[r2SCAN meta-GGA] tetragonal Tl2CdGeS4 (I-42m): calculated lowest direct band-gap energy E_dir = 1.301 eV
[HSE06 hybrid DFT] hexagonal CsMo3S3 (0001) surface (P63/m), thickness t = 4.4 Å: calculated lowest direct band-gap energy E_dir = 0.800 eV
[HSE06 hybrid DFT] rhombohedral SrPtO3 (11-20) surface (R-3), thickness t = 11.1 Å: calculated lowest direct band-gap energy E_dir = 2.251 eV
[mTASK] orthorhombic ordered In0.2Ga0.8P0.2As0.8 (010) surface (Imm2), thickness t = 6.0 Å: calculated lowest direct band-gap energy E_dir = 1.546 eV